1. amorphous phase of InGaZnO4 (270 K/ps quench), O atom (bonded to 3 In and 1 Ga; 2.39 Å from the defect) at an O vacancy (charge +2; the missing O was bonded to 1 In and 2 Ga; nearest metals Ga at 2.1 Å, In at 2.2 Å, Ga at 2.4 Å, Zn at 3.0 Å and Ga at 3.0 Å): LAK on r²SCAN geometries (remark: such values missed their lab check; a learned potential made the glass; includes a lasting rearrangement of the glass) ¹⁷O C_Q -1.79 MHz